1. monoclinic AuAsTe (100) surface (space group C2/m), 11.9 Å film: WC work function 4.6 eV
2. orthorhombic CaMgS₂ (space group Cmcm): GGA-PBEsol electron effective mass 0.56 m_e
3. BaHfS3 (space group R-3c), (10-10) surface, 8.1 Å film: HSEsol ionization potential 6.7 eV
4. orthorhombic SnPtS₂Te₂ (space group Imm2): GGA-PBEsol density of states within about 0.4 eV of the Fermi level 0.283 states/eV per atom
5. orthorhombic Ga₄NAs₃ (space group Amm2), neutral Ga vacancy (V_Ga) (next to 2 N), 32-atom cell: HSE06 hybrid DFT density of states within about 0.4 eV of the Fermi level 0.234 states/eV per atom
6. B19 TiAu (space group Pmma), (100) surface, 4.6 Å film: PBEsol+SOC calculated band gap 0.0 eV
7. trigonal TaMo₂N₃ (10-10) surface (space group P-31m), 8.6 Å film: HSE06 hybrid DFT calculated band gap 0.0 eV
8. rhombohedral ordered K₂.₅Li₀.₅Sb (space group R-3m): MACE-MPA-0 (machine-learned potential) elastic constant C44 3.29 GPa, Poisson's ratio (Hill average) 0.314
9. Ga2B5N6P (space group R3m): r2SCAN meta-GGA formation energy -0.5 eV/atom
10. orthorhombic Mn₂Co₃Al (010) surface (space group Cmmm), 11.9 Å film: HSE06 hybrid DFT work function 4.1 eV
11. fergusonite yttrium orthoniobate (space group C2/c), La-for-Y substitution (La_Y), 1 in 8: r2SCAN meta-GGA substitution energy 0.5 eV
12. monoclinic Ta₃RuSe₈ (space group Cm), neutral Ta self-interstitial (Taᵢ), 24-atom cell, from the pure elements: HSE06 hybrid DFT (remark: doubtful: it includes the strain energy of another functional's geometry) formation energy 0.1 eV
13. orthorhombic TaNiSi (100) surface (space group Pnma), 12.3 Å film: MVS density of states within about 0.2 eV of the Fermi level 0.777 states/eV per atom
14. monoclinic LaAuO₃ (100) surface (space group P2₁/m), 3.8 Å film: HSEsol electron affinity 1.8 eV
15. V5Cr4Ni (space group P4/mmm), (110) surface, 4.1 Å film: HSE06 hybrid DFT calculated band gap 0.0 eV
16. hexagonal Mg₁₅Y (space group P-6m2), Cu-for-Mg substitution (Cu_Mg) (site 1 of 5), 1 in 45: PET-OMat-S (machine-learned potential) substitution energy 0.3 eV
17. C40 chromium disilicide, Br-for-Si substitution (Br_Si), 1 in 18: r2SCAN+rVV10 (remark: doubtful) substitution energy 5.8 eV
18. Nb5W4Mo (space group P4/mmm), (110) surface, 6.8 Å film: HSE06 hybrid DFT (remark: doubtful) density of states within about 0.2 eV of the Fermi level 0.758 states/eV per atom
19. tetragonal yttrium selenide fluoride (space group P4/nmm), neutral Y vacancy (V_Y), 24-atom cell: r2SCAN meta-GGA (remark: doubtful: the result may have an error that comes from the set-up or the analysis) mean outward shift of the defect site's first shell of neighbours 0.233 Å
20. hexagonal Hf₅Si₃ (space group P6₃/mcm), Fe-for-Si substitution (Fe_Si), 5.56% Fe: r2SCAN meta-GGA lattice constant a 7.858 Å, lattice constant c 5.499 Å, mean distance from the doped site to its 11 nearest neighbours 2.857 Å, change in volume per atom 0.176 %
21. tetragonal InAl₂P₂As (100) surface (space group I-4m2), 8.0 Å film: r2SCAN+D4 electron affinity 4.1 eV
22. cubic Er₃GaO (space group Pm-3m): PET-OMat-S (machine-learned potential) volume 20 Å³/atom
23. YGa3 (space group R-3m), (10-11) surface, 10.4 Å film: GGA-PBEsol work function 3.7 eV
24. tetragonal Y₃Au₂Ga (space group P4/mmm): r2SCAN meta-GGA lattice constant a 3.579 Å, lattice constant c 10.77 Å, density 8.794 g/cm³, mean distance to the nearest neighbour 3.091 Å, mean distance from Ga to its 8 nearest neighbours 3.102 Å